First-principles data

(101) surface of α-cristobalite SiO2 with a single-silanol density of 4.9 nm⁻², etch step (*O)SiF3 + PF5(g) → *OPF4 + SiF4(g) (PF5 breaking the last Si-O back bond; once the site has reacted with 2 HF), periodic slab with a lateral area of 1.63 nm² by HSE06-D3(BJ)//r²SCAN+rVV10 → calculated E_gap (thin slab, incl. surface states, before reaction) 7.73 eV, highest occupied level of the slab relative to the vacuum level before reaction -9.20 eV, lowest unoccupied orbital energy of the initial slab on the absolute vacuum scale -1.47 eV, calculated electronic band gap of the thin slab model at the end of the step, including surface states, with any evolved gas removed 7.72 eV, E_HOMO − E_vac of the slab (after the step, any gaseous product desorbed) -9.11 eV, lowest unoccupied energy level of the slab relative to vacuum after the reaction step and removal of any gaseous product -1.39 eV
H-terminated Si(110) (one H per surface Si atom), etch step F2(g) → F (on a further H) + F (on the site's own Si), with the surface's Si-Si (the named bond) and Si-H parted, which frees HF (the first reaction of F2 near the Si-Si back bond of (*Si)(*SiH)2SiF), periodic slab with a lateral area of 1.25 nm² by HSE06-D3(BJ)//r²SCAN+rVV10 (remark: its k-points omit Γ, so the gap may be too wide) → calculated E_gap (thin slab, incl. surface states, before reaction) 2.51 eV, highest occupied level of the slab relative to the vacuum level before reaction -5.70 eV, lowest unoccupied orbital energy of the initial slab on the absolute vacuum scale -3.18 eV, calculated bandgap of the thin slab with surface states in the adsorbed-product configuration 2.31 eV
fluorinated monoclinic ZrO2(-111), with 18.0 F per nm², etch step *ZrF5 + *O + HF(g) + HF(g) → *ZrF5-F + *O-H + HF(g) (HF splitting its H-F bond over ZrF5 and O, with a second HF as the proton's relay), 1.33 nm² cell by HSE06-D3(BJ)//r²SCAN+rVV10 (remark: other bonds change too; the saddle covers only a later part of the step; the surface is metastable, as it has a lower form) → calculated electronic band gap of the thin slab in the transition structure, with surface states included 5.68 eV
β-Si3N4(10-10) with 4.5 NH2 and 4.5 NH per nm², etch step (*N)3Si(NH2) + HF(g) + NH3(g) → (*N)3SiF + NH3(g) + NH3(g) (HF replacing NH2, with NH3 as the proton's relay), 1.32 nm² cell by HSE06-D3(BJ)//r²SCAN+rVV10 → calculated E_gap (thin slab, incl. surface states, before reaction) 4.67 eV, highest occupied level of the slab relative to the vacuum level before reaction -5.52 eV, lowest unoccupied orbital energy of the initial slab on the absolute vacuum scale -0.85 eV, calculated electronic band gap of the thin slab model at the end of the step, including surface states, with any evolved gas removed 4.77 eV, E_HOMO − E_vac of the slab (after the step, any gaseous product desorbed) -5.61 eV, lowest unoccupied energy level of the slab relative to vacuum after the reaction step and removal of any gaseous product -0.85 eV
H-terminated Ge(111) (one H per surface Ge atom), etch step (*Ge)3GeH + H2O(g) + H2O(g) → (*Ge)3Ge(OH) + H2(g) + H2O(g) (H2O replacing H, with a second H2O as the proton's relay), periodic slab with a lateral area of 1.25 nm² by r²SCAN+rVV10 (remark: its k-points omit Γ, so the gap may be too wide) → calculated E_gap (thin slab, incl. surface states, before reaction) 1.49 eV, calculated electronic band gap of the thin slab in the transition structure, with surface states included 1.44 eV, calculated electronic band gap of the thin slab model at the end of the step, including surface states, with any evolved gas removed 1.48 eV
H-covered Si0.5Ge0.5(100) surface (2×1, 1 H on each dimer atom), etch step (*Ge)(*GeH)(*Si)SiH + H(g) → (*GeH)(*Si)SiH2 + *Ge• (H• breaking the Si-Ge back bond, from the Si side), at a site with one Si that starts bonded to H at 1.49, Si at 2.36, Ge at 2.40 and Ge at 2.45 Å, whose 2.40 Å bond breaks, 1.22 nm² cell by HSE06-D3(BJ)//r²SCAN+rVV10 (remark: its k-points omit Γ, so the gap may be too wide; one random arrangement of the alloy) → calculated E_gap (thin slab, incl. surface states, before reaction) 2.07 eV, highest occupied level of the slab relative to the vacuum level before reaction -5.26 eV, lowest unoccupied orbital energy of the initial slab on the absolute vacuum scale -3.19 eV, calculated bandgap of the thin slab with surface states in the adsorbed-product configuration 1.03 eV
otherwise H-covered AlN(0001)-2×2 with N adatoms, reaction NH2* + H* → NH3(g) (recombinative desorption) at an adatom and the nearest rest atom (N-H and Al-NH2), periodic cell with a 1.00 nm² cross section by HSE06-D3(BJ)//r²SCAN+rVV10 (remark: its k-points omit Γ, so the gap may be too wide) → calculated energy gap of the unreacted thin slab including surface states 4.68 eV, highest occupied level of the slab relative to the vacuum level before the reaction -6.37 eV, position of the initial slab's lowest empty electronic state relative to E_vac -1.69 eV, calculated thin-slab band gap with surface states for the activated complex 3.54 eV, calculated gap between the highest occupied and lowest unoccupied levels of the reacted thin slab (surface states included, any gaseous product removed) 3.00 eV, E_HOMO − E_vac of the slab after the reaction step with any gaseous product removed -5.48 eV
4H-SiC(0001), with one H on each top Si atom, etch step (*C)3SiH + H(g) → (*C)2SiH2 + *C• (H• breaking the Si-C back bond, from the Si side), 0.98 nm² cell by r²SCAN+rVV10 (remark: on the hexagonally stacked one of this polytype's two terraces) → calculated E_gap (thin slab, incl. surface states, before reaction) 2.84 eV, calculated electronic band gap of the thin slab in the transition structure, with surface states included 0.97 eV, calculated bandgap of the thin slab with surface states in the adsorbed-product configuration 1.38 eV
fluorinated α-Al2O3(0001), with 15.3 bridging F per nm², etch step *AlF3 + HF(g) → *AlF3-F + H (on 1 O) (HF splitting its H-F bond), periodic slab with a lateral area of 1.37 nm² by HSE06-D3(BJ)//r²SCAN+rVV10 → calculated E_gap (thin slab, incl. surface states, before reaction) 8.68 eV, highest occupied level of the slab relative to the vacuum level before reaction -10.2 eV, lowest unoccupied orbital energy of the initial slab on the absolute vacuum scale -1.52 eV, calculated electronic band gap of the thin slab in the transition structure, with surface states included 8.06 eV
clean (11-20) surface of AlN, neutral In atom on Al's site, periodic cell with a 1.07 nm² cross section by r²SCAN+rVV10 (remark: its k-points omit Γ, so the gap may be too wide) → calculated gap of the thin slab with its surface states (with In in the fifth atomic layer) 4.05 eV
bare (10-10)-oriented GaN substrate, etch step COF2(g) → COF (on 1 Ga and 1 N) + F (on 1 Ga) (COF2 breaking its C-F bond), periodic slab with a lateral area of 0.99 nm² by HSE06-D3(BJ)//r²SCAN+rVV10 → calculated E_gap (thin slab, incl. surface states, before reaction) 2.82 eV, highest occupied level of the slab relative to the vacuum level before reaction -6.32 eV, lowest unoccupied orbital energy of the initial slab on the absolute vacuum scale -3.50 eV, calculated bandgap of the thin slab with surface states in the adsorbed-product configuration 2.66 eV
H-covered AlN(0001)-2×2 with N adatoms, neutral Ga atom on Al's site, periodic cell with a 1.00 nm² cross section by HSE06-D3(BJ)//r²SCAN+rVV10 (remark: its k-points omit Γ, so the gap may be too wide) → calculated gap of the thin slab with its surface states (with Ga in the top atomic layer (a covered site)) 5.00 eV, highest occupied level of the slab (with Ga in the top atomic layer (a covered site), relative to vacuum) -6.73 eV, lowest unoccupied level of the slab (with Ga in the top atomic layer (a covered site), relative to vacuum) -1.73 eV, calculated gap of the thin slab with its surface states (with Ga in the top atomic layer (a site that bears an adatom)) 4.93 eV, highest occupied level of the slab (with Ga in the top atomic layer (a site that bears an adatom), relative to vacuum) -6.79 eV, lowest unoccupied level of the slab (with Ga in the top atomic layer (a site that bears an adatom), relative to vacuum) -1.87 eV